Simulation summary

ωB97M-V//ωB97X-D3(BJ) run on reaction AlCl₃(g) + SiH₄(g) → Al(SiH₃)Cl₂(g) + HCl(g) (remark: not checked against measurements) finished: reaction enthalpy at 298 K = 144.8 kJ/mol, Gibbs energy of reaction at 100 °C and 1 bar = 134.9 kJ/mol, Gibbs energy of reaction at 200 °C and 1 bar = 132.5 kJ/mol, Gibbs energy of reaction at 300 °C and 1 bar = 130.1 kJ/mol, Gibbs energy of reaction at 400 °C and 1 bar = 127.6 kJ/mol
detailed balance with unit sticking on rev-vdW-DF2 run on Br atom adsorbed on the Mo(110) surface (remark: this method missed its lab check on binding energies) finished: log10 of the desorption rate constant in s⁻¹ (200 °C) = -28.4, log10 of the desorption rate constant in s⁻¹ (300 °C) = -21.0, log10 of the desorption rate constant in s⁻¹ (400 °C) = -15.8
a collision-limit estimate on ωB97M-V//PBE0-D3(BJ) run on gas-phase reaction NCl2 → NCl + Cl (remark: not checked against measurements) finished: log10 of an upper bound on the high-pressure rate constant in s⁻¹ (200 °C) = -5.2, log10 of an upper bound on the high-pressure rate constant in s⁻¹ (300 °C) = -1.5, log10 of an upper bound on the high-pressure rate constant in s⁻¹ (400 °C) = 1.1
LDA on r²SCAN+rVV10 geometries run on 180° domain boundary on (112̄0) in wurtzite CuI, armchair inversion domain boundary (remark: not checked against measurements; a lower form on the path isn't counted) finished: wall energy = 26.9 mJ/m², barrier for the whole wall to move one step = 84.0 mJ/m²
r2SCAN meta-GGA run on a-In-Zn-O (cation ratio In:Zn = 1:1), Zn atom (bonded to 5 O at 2.02 to 2.10 Å), pristine, quenched model 1 (remark: such values missed their lab check; a learned potential made the glass) finished: quadrupole coupling C_Q of ⁶⁷Zn = 12.8 MHz, field-gradient asymmetry η = 0.21
RPBE//rev-vdW-DF2 run on loss of one O atom from adsorbed OBO to the Rh(211) surface, leaving BO* and O* (remark: not checked against measurements) finished: reaction energy (each species adsorbed separately) = 0.20 eV
r²SCAN on r²SCAN+rVV10 geometries run on a-SiO₂, reaction Si-O + H2O → Si-OH + H-O of one molecule with one Si-O bond, for one 1.65 Å Si–O bond selected for low product energy, attacked Si coordinated by 4 O, leaving O by 2 Si, Si–O–Si angle 157° (remark: not checked against measurements; a learned potential made the glass) finished: energy of the molecule beside the bond before it reacts (relative to the free gas and the empty glass) = 0.12 eV
PBE0-D3(BJ)//ωB97X-D3(BJ) run on the gas-phase dissociative ionization e⁻ + CF3CHF → C2HF3⁺ + F + 2 e⁻, parent molecule: 1,2,2,2-tetrafluoroethyl radical (remark: not checked against measurements) finished: thermochemical threshold energy at 0 K = 12.70 eV
ωB97M-V//ωB97X-D3(BJ) run on the gas-phase dissociative electron attachment e⁻ + TiCl3(NHtBu) → TiCl3 + NHtBu⁻ (remark: not checked against measurements) finished: thermochemical threshold energy at 0 K = 2.42 eV
DFT (PBEsol) run on wurtzite GaN with 4.17% La on the cation sublattice, σ = 0, single SQS configuration, Ga₄₆La₂N₄₈ (remark: not checked against measurements) finished: lattice constant a = 3.215 Å, lattice constant c = 5.227 Å
spin-polarized r²SCAN+rVV10 on geometries relaxed without spin run on a shorted capacitor of tetragonal (P4mm) PbTiO3 (001) between SrO-ended SrRuO3(001) electrodes, 17 cation planes thick, ending in TiO2, cubic perovskite SrRuO3 strained to fit the film, abrupt single-domain model, with Hf in place of all the outermost cations at its top interface, polarized toward the top interface (remark: the same calculation in HSE06 missed its lab check; sensitive to spin; a band edge is near the Fermi level in r2SCAN+rVV10, so carriers may spill into the film) finished: electron barrier (interface that the polarization points away from) = 1.45 eV, electron barrier (interface that the polarization points toward) = 0.12 eV, hole barrier (interface that the polarization points away from) = 0.51 eV, hole barrier (interface that the polarization points toward) = 1.84 eV
ωB97M-V/SMD//B3LYP-D4 run on the aqueous cleavage of the Zn-O bond of Zn(OH)(H2O)2-OZn(OH)(H2O)2 (a cluster model of an oxide of In, Ga, Zn or Sn, such as IGZO or ITO) by acid hydrolysis with H3O⁺, 3 further explicit waters, etchant at 1 mol/L, hydrolysis (remark: this method missed its lab check; a structure keeps a stray imaginary mode; the metal has fewer neighbors than in many solids, so may react far more easily than its film; the metal may hold too few waters; ωB97M-V's barriers on metals are below measured ones; forms with a further bridge, which can be much lower, were left out) finished: gas-phase electronic part of the Gibbs energy barrier at 25 °C = 28.0 kJ/mol, continuum solvation part of the Gibbs energy barrier at 25 °C = 3.8 kJ/mol, zero-point part of the Gibbs energy barrier at 25 °C = -4.4 kJ/mol, thermal enthalpy part of the Gibbs energy barrier at 25 °C = -1.7 kJ/mol, entropic (-TΔS) part of the Gibbs energy barrier at 25 °C = 3.0 kJ/mol
r²SCAN+rVV10 run on OH-terminated amorphous Al₂O₃ (7.2 OH nm⁻²), reaction O-H* + Mo(PhEt)2 → O-Mo(PhEt)(PhEt·H)* (Mo(PhEt)2 = bis(ethylbenzene)molybdenum) at a full inhibitor layer of (dimethylamino)trimethylsilane (bound by SiMe3(NMe2) + H* → SiC3H9* + C2H7N; 2.7 per nm²), less one molecule per cell,, supercell area of 1.11 nm² (remark: not checked against measurements; one patch of a glass that a learned potential made; the slab has a lower form) finished: transition-state energy (relative to the separated reactants) = 0.77 eV, shift of the transition-state energy by the inhibitor (inhibited less uninhibited surface, each at its best site) = 0.50 eV, reaction energy (from the separated reactants to the adsorbed products) = 0.16 eV
HSE06 hybrid DFT run on interstitial fluorine in amorphous In₂O₃, electron chemical potential at the CBM, ½F₂ as the reservoir (remark: a learned potential made the glass; not checked against measurements) finished: standard deviation over sites of the formation energy (charge -1) = 0.31 eV
ωB97M-V//ωB97X-D3(BJ) run on gas-phase ligand exchange Ir(MeCp)(chd) + AlH3 → IrH(chd) + AlH2(MeCp), chd: 1,3-cyclohexadiene (remark: not checked against measurements) finished: transition-state enthalpy at 298 K (relative to the separated reactants, singlet path, step 1 of 2) = 29.1 kJ/mol
r2SCAN meta-GGA run on amorphous InGaZnO4, O atom (bonded to 2 In, 1 Ga and 1 Zn; 3.33 Å from the defect) at an O vacancy holding two H (charge 0; as two H on metals; the missing O was bonded to 1 In, 1 Ga and 1 Zn; nearest metals Ga at 1.9 Å, Zn at 2.3 Å, In at 2.5 Å, Ga at 2.8 Å and Ga at 3.1 Å) (remark: not checked against measurements; a learned potential made the glass; includes a lasting rearrangement of the glass; with the core hole its sign may differ) finished: initial-state O 1s binding-energy shift (relative to its element's mean in the defect-free film) = 0.05 eV, initial-state O 1s binding-energy shift (relative to the same atom without the defect) = 0.00 eV
RPBE//rev-vdW-DF2 run on the reaction 1/2 [IrCl3]2(g) + 1/2 SiH3CH3(g) → Ir(s) + 1/2 SiCl3CH3(g) + 3/2 HCl(g) (remark: this method missed its lab check, putting depositions too far uphill) finished: electronic reaction energy = -2.97 eV, reaction free energy with each gas at 1 bar (200 °C) = -3.56 eV, reaction free energy with each gas at 1 bar (300 °C) = -3.67 eV, reaction free energy with each gas at 1 bar (400 °C) = -3.79 eV
r²SCAN-D4//ωB97X-D3(BJ) run on the gas-phase dissociative ionization e⁻ + PhOMe → OPh + CH3⁺ + 2 e⁻, parent molecule: anisole finished: thermochemical threshold energy at 0 K = 12.56 eV
HSE06 on r²SCAN+rVV10 geometries run on slab model of the tetragonal ZrO₂ (110) surface (P42/nmc, free-standing, 6 cation layers), orientation given for a 3.6 × 3.6 × 5.2 Å bulk cell, each surface with 1 NH in place of 1 O per 26 Å² (remark: not checked against measurements; it may have no barrier to the lower form; only metastable) finished: surface energy (mean of both faces, relative to the crystal and free NH3 and H2O at 0 K) = 2.35 J/m2, energy relative to the bulk monoclinic (P21/c) phase and free NH3 and H2O at 0 K = 741.0 meV per cation, energy change from the bare film (per O replaced by NH, taking up NH3 and giving off H2O, negative if favorable) = 0.928 eV
r2SCAN meta-GGA run on As substituting for Si at the (114)[1-10] symmetric tilt grain boundary in C11b WSi2, most stable site, one solute atom per 0.82 nm² finished: shortest As-W distance from the solute = 2.50 Å, shortest As-Si distance from the solute = 2.73 Å, Bader charge of the As solute = -0.55 e, Voronoi volume of the As solute = 15.1 Å³
r²SCAN+rVV10 run on (0001) surface of ruthenium carrying 4.0 Cl per nm² on the terrace, etch step *RuO3 + *Cl → RuO3Cl(g) (the Ru is an adatom, and takes Cl from the terrace), cell area 1.01 nm² (remark: the open-shell product is less sure) finished: zero-point correction to the reaction energy (to the separated products) = -0.03 eV
r²SCAN+rVV10 run on monoclinic P21/c Hf₀.₅Zr₀.₅O₂ with 3.12% cation-site Ca doping and 1.56% of O sites vacant for charge compensation, in-plane lattice fixed to the polar phase's (001) plane at +1% biaxial strain, most stable orientation of this phase, one Zr₁₆Hf₁₅CaO₆₃ special quasirandom structure finished: effective coordination number of O = 3.4, mean bond length of O = 2.141 Å
rev-vdW-DF2 run on bare W(110), ordered monolayer of the phosphonic acid C8H19O3P (R-PO(OH)2 → RPO3H* + ½ H2, R = octyl), 4.04 molecules per nm², 2 per cell (remark: this kind of calculation missed its lab check) finished: monolayer thickness (from the uncoated surface's top atom to the molecules', not counting H) = 10.6 Å
r2SCAN meta-GGA run on O interstitial in an amorphous Ga-Zn mixed oxide (Ga:Zn = 2:1 by moles of metal), E_F = E_c, μ = ½E(O₂), O_a–O_b peroxo species when q = 0, r(O_a–Ga) = 1.90 Å, r(O_a–Zn) = 2.15, 2.31 Å, r(O_b–Zn) = 2.01, 2.04 Å (remark: a learned potential made the glass; not checked against measurements, and a related check on crystals missed; one site in one model) finished: formation energy (charge 0) = 0.86 eV, formation energy (charge -2) = -1.89 eV
CCSD(T)//PBE0-D3(BJ) run on gas-phase reaction La(nPr)3 → LaH(nPr)2 + propene (remark: not checked against measurements) finished: reaction enthalpy at 298 K = 111.6 kJ/mol
r²SCAN+rVV10 run on 4 ML WSe₂ with layer sequence (AbA)(BcB)(CaC)(AbA), stacking listed bottom to top, anions in uppercase (remark: not checked against measurements) finished: mean electrostatic potential at layer 2's atoms minus layer 1's (from the bottom) = -39.8 mV, electron transfer upward from layer 1 to layer 2 = 1.33 ×10¹² cm⁻², mean electrostatic potential at layer 3's atoms minus layer 2's (from the bottom) = -48.2 mV, electron transfer upward from layer 2 to layer 3 = 1.43 ×10¹² cm⁻², mean electrostatic potential at layer 4's atoms minus layer 3's (from the bottom) = -54.2 mV, electron transfer upward from layer 3 to layer 4 = 1.47 ×10¹² cm⁻²
r2SCAN meta-GGA run on TiSi2 (space group Fddd), Nb on Ti's site finished: Bader charge of Nb = 0.84 e, magnetic moment of Nb = 0.0 μB, relaxation volume = 1.8 Å³, shortest Nb-Si distance = 2.58 Å, shortest Nb-Ti distance = 3.19 Å
RPBE//r²SCAN+rVV10 run on initially bare Cu(111), after adsorbing 27.3 H per nm², removal of one surface atom as Cu(g), 0.66 nm² cell (remark: not checked against measurements; a rebuilt layer, which a real surface needn't reach; an upper bound) finished: removal energy (at the easiest site found, with any ligands taken from the surface) = 3.42 eV
LAK on r²SCAN geometries run on amorphous Ga-Zn oxide (Ga:Zn = 1:5), O atom (bonded to 1 Ga and 3 Zn at 1.83 to 2.06 Å), defect-free, quenched sample 2 (remark: such values missed their lab check; a learned potential made the glass) finished: quadrupole coupling C_Q of ¹⁷O = -2.71 MHz
rev-vdW-DF2 run on adsorbed PF₂ on the Si-terminated (011) facet of PtSi (axes chosen so that b < a < c) (remark: this method missed its lab check) finished: formation energy (against HF(g), PH3(g) and H2(g)) = -1.34 eV
r²SCAN+rVV10 run on freestanding (001)-oriented film of GeO₂ in the α-PbO₂ structure (Pbcn, 8 cation layers thick), indices in the a, b, c = 4.3, 5.3, 4.8 Å setting, adsorbate-free (remark: not checked against measurements) finished: mean bond length in cation layer 1 (counted from the surface, mean of both faces) = 1.780 Å, mean bond length in cation layer 2 (counted from the surface, mean of both faces) = 1.883 Å, mean bond length in cation layer 3 (counted from the surface, mean of both faces) = 1.889 Å, mean bond length in cation layer 4 (counted from the surface, mean of both faces) = 1.891 Å
LAK on r²SCAN geometries run on amorphous In-Ga-Zn oxide (In:Ga:Zn = 1:1:2), O atom (bonded to 1 In and 3 Zn; 3.09 Å from the defect) at an O vacancy holding two H (charge +2; as one H on metal and a hydroxyl; the missing O was bonded to 1 In and 3 Zn; nearest metals Zn at 2.0 Å, Zn at 2.0 Å, In at 2.1 Å, Zn at 2.4 Å and Zn at 3.6 Å) (remark: such values missed their lab check; a learned potential made the glass) finished: quadrupole coupling C_Q of ¹⁷O = 1.58 MHz